{"formula": "TiNiLa₂O₆", "sg": "R3̄", "xc": "r²SCAN+U", "calculated density [g cm⁻³]": 6.59, "signed distance to the hull of all other phases (positive above) [meV/atom]": 7}
{"formula": "Ni₆H", "sg": "P3̄m1", "xc": "r2SCAN", "volume [A^3/atom]": 9.3}